Calculated properties

formula, space group, case, method, remark, result
cubic Y2O3, Ia-3, "Zn on Y's site, charge +1, spin 1, on the Y site with 6 O at a mean 2.28 Å, about C2 symmetry, nucleus: Y with 6 O at 2.23 to 2.36 Å, 2.36 Å from the atom with the most spin, mean of 2 alike", DD-PBE0 on HSE06 geometries, "a lower, rearranged state exists", integrated spin magnetization in the atom's Voronoi volume -0.006 electrons
α-quartz silica, -, "N–Hf defect pair (N(O)–Hf(Si)), charge +1, spin 1, about C1 symmetry, nucleus: Hf with 5 O at 1.88 to 2.86 Å and 1 N at 2.33 Å, part of the defect, 2.33 Å from the atom with the most spin", PBEsol on HSE06 geometries, -, integrated spin magnetization in the atom's Voronoi volume -0.022 electrons
zinc-blende GaAs, F-43m, "N on As's site next to Si on Ga's site, charge 0, spin 1/2, about Cs symmetry, nucleus: Si with 1 N at 1.83 Å and 3 As at 2.45 to 2.46 Å, part of the defect and with the most spin", r²SCAN on HSE06 geometries, this charge is never the stable one; probably depends on the cell's size, integrated spin magnetization in the atom's Voronoi volume 0.098 electrons
HZO, #7, "F–F defect pair (F(O)–F(O)), polar orthorhombic phase, Hf and Zr in alternate (001) planes, charge -1, spin 1/2, on the O site with 1 Hf and 2 Zr at a mean 2.11 Å and the O site with 1 Hf and 2 Zr at a mean 2.11 Å, about C1 symmetry, nucleus: Zr with 5 O at 2.17 to 2.80 Å and 2 F at 2.20 to 2.32 Å, with the most spin", HSE06, this charge is never the stable one, integrated spin magnetization in the atom's Voronoi volume 0.454 electrons; s contribution to the site's PAW-sphere spin magnetisation 0.034 electrons; p-projected spin magnetization within the atom's PAW sphere 0.001 electrons; d-orbital spin population in the atom's PAW sphere 0.293 electrons; atomic f spin population ρf (PAW sphere) 0.001 electrons
α-alumina, #167, "Hg replacing Al (Hg(Al)), charge +2, spin 1/2, about C1 symmetry, nucleus: Hg with 6 O at 2.00 to 2.18 Å, part of the defect, 2.18 Å from the atom with the most spin", r²SCAN on HSE06 geometries, -, integrated spin magnetization in the atom's Voronoi volume 0.179 electrons
4H-SiC, P63mc, "Si on C's site next to interstitial C, 4H polytype, charge +1, spin 1/2, on the quasi-cubic site of C, about Cs symmetry, nucleus: Si with 4 C at 1.85 to 1.88 Å, 2.76 Å from the atom with the most spin, mean of 2 alike", HSE06, this charge is never the stable one, integrated spin magnetization in the atom's Voronoi volume 0.040 electrons; s contribution to the site's PAW-sphere spin magnetisation 0.010 electrons; p-projected spin magnetization within the atom's PAW sphere 0.024 electrons; d-orbital spin population in the atom's PAW sphere 0.003 electrons
orthorhombic hafnium oxide, #29, "Y–F defect pair (Y(Hf)–F(O)), charge -1, spin 1/2, on the O site with 3 Hf at a mean 2.10 Å, about C1 symmetry, nucleus: Hf with 7 O at 2.06 to 2.22 Å, 3.38 Å from the atom with the most spin", DD-PBE0 on HSE06 geometries, this charge is never the stable one; the electron may be partly the host's own, integrated spin magnetization in the atom's Voronoi volume 0.019 electrons
monoclinic zirconia, -, "Ti–Hf defect pair (Ti(Zr)–Hf(Zr)), charge -1, spin 1/2, about C1 symmetry, nucleus: Zr with 7 O at 2.06 to 2.29 Å, 3.43 Å from the atom with the most spin", PBEsol on HSE06 geometries, -, integrated spin magnetization in the atom's Voronoi volume 0.009 electrons
rutile tin dioxide, #136, "In replacing Sn (In(Sn)), charge +1, spin 1, about C2v symmetry, nucleus: Sn with 6 O at 2.05 to 2.08 Å, 3.64 Å from the atom with the most spin, mean of 4 alike", HSE06, -, integrated spin magnetization in the atom's Voronoi volume -0.001 electrons
zircon (ZrSiO₄), -, "H–Y defect pair (Hᵢ–Y(Zr)), charge -1, spin 1/2, about C1 symmetry, nucleus: Si with 4 O at 1.59 to 1.68 Å, 3.9 Å from the atom with the most spin", DD-PBE0 on HSE06 geometries, this charge is never the stable one, integrated spin magnetization in the atom's Voronoi volume 0.002 electrons
zinc-blende gallium phosphide, #216, "Os replacing Ga (Os(Ga)), charge 0, spin 1/2, about C3v symmetry, nucleus: P with 1 Os at 2.30 Å and 3 Ga at 2.37 Å, 2.3 Å from the atom with the most spin", r²SCAN on HSE06 geometries, -, integrated spin magnetization in the atom's Voronoi volume 0.113 electrons
diamond-cubic germanium, #227, "substitutional Mg dopant (Mg(Ge)), at the measured lattice, charge -1, spin 1/2, about Cs symmetry, nucleus: Ge with 4 Ge at 2.42 to 2.46 Å, 2.42 Å from the atom with the most spin, mean of 2 alike", r²SCAN on HSE06 geometries, not fully relaxed; probably depends on the cell's size; sensitive to the k-mesh, integrated spin magnetization in the atom's Voronoi volume 0.019 electrons
HfSiO4, I41/amd, "F on O's site next to Ti on Hf's site, charge -1, spin 1, about Cs symmetry, nucleus: Hf with 8 O at 2.10 to 2.31 Å, 3.55 Å from the atom with the most spin", PBEsol on HSE06 geometries, -, integrated spin magnetization in the atom's Voronoi volume 0.009 electrons
wurtzite aluminum nitride, #186, "vanadium replacing Al, charge 0, spin 1, about C3v symmetry, nucleus: V with 4 N at 1.96 to 2.01 Å, part of the defect and with the most spin", r²SCAN on HSE06 geometries, -, integrated spin magnetization in the atom's Voronoi volume 1.825 electrons
anatase titanium dioxide, #141, "Co replacing Ti (Co(Ti)), charge 0, spin 1/2, about C2v symmetry, nucleus: Ti with 6 O at 1.92 to 2.00 Å, 3.03 Å from the atom with the most spin, mean of 2 alike", DD-PBE0 on HSE06 geometries, "a lower, rearranged state exists", integrated spin magnetization in the atom's Voronoi volume 0.001 electrons
zinc-blende SiGe, #216, "Au replacing Si (Au(Si)), an ordered alloy, charge 0, spin 1/2, about Cs symmetry, nucleus: Ge with 3 Si at 2.38 to 2.41 Å and 1 Au at 2.51 Å, with the most spin, mean of 2 alike", HSE06, not the lowest state that a search found; the ground state is unsure; sensitive to the k-mesh, integrated spin magnetization in the atom's Voronoi volume 0.191 electrons; s contribution to the site's PAW-sphere spin magnetisation 0.013 electrons; p-projected spin magnetization within the atom's PAW sphere 0.101 electrons; d-orbital spin population in the atom's PAW sphere 0.001 electrons
C, Fd-3m, "Mg on C's site next to Si on C's site, charge +1, spin 1/2, about Cs symmetry, nucleus: C with 3 C at 1.47 to 1.62 Å and 1 Mg at 1.85 Å, with the most spin", r²SCAN on HSE06 geometries, probably depends on the cell's size, integrated spin magnetization in the atom's Voronoi volume 0.199 electrons
diamond cubic silicon, #227, "Te–C defect pair (Te(Si)–C(Si)), charge +1, spin 1/2, about C3v symmetry, nucleus: C with 3 Si at 1.92 Å, part of the defect and with the most spin", PBEsol on HSE06 geometries, sensitive to the k-mesh, integrated spin magnetization in the atom's Voronoi volume 0.254 electrons
wurtzite ZnO, P63mc, "Cu on Zn's site next to Si on Zn's site, charge +2, spin 1/2, about C1 symmetry, nucleus: Si with 4 O at 1.64 to 1.67 Å, part of the defect, 3.54 Å from the atom with the most spin", PBEsol on HSE06 geometries, -, integrated spin magnetization in the atom's Voronoi volume 0.000 electrons
β-silicon nitride, -, "Os replacing Si (Os(Si)), charge +1, spin 1/2, about Cs symmetry, nucleus: Si with 4 N at 1.71 to 1.75 Å, 3.06 Å from the atom with the most spin, mean of 2 alike", r²SCAN on HSE06 geometries, -, integrated spin magnetization in the atom's Voronoi volume 0.004 electrons
zinc-blende indium phosphide, #216, "vacancy–Si defect pair (Vac(P)–Si(In)), charge +1, spin 1/2, about Cs symmetry, nucleus: In with 4 P at 2.54 to 2.60 Å, 4.02 Å from the atom with the most spin", HSE06, -, integrated spin magnetization in the atom's Voronoi volume 0.027 electrons; s contribution to the site's PAW-sphere spin magnetisation 0.007 electrons; p-projected spin magnetization within the atom's PAW sphere 0.021 electrons; d-orbital spin population in the atom's PAW sphere 0.004 electrons
sinoite (disilicon dinitride oxide), -, "F–F defect pair (F(O)–F(O)), charge -1, spin 1/2, about Cs symmetry, nucleus: F with 2 Si at 1.91 to 1.92 Å, part of the defect, 1.91 Å from the atom with the most spin", PBEsol on HSE06 geometries, this charge is never the stable one, integrated spin magnetization in the atom's Voronoi volume 0.085 electrons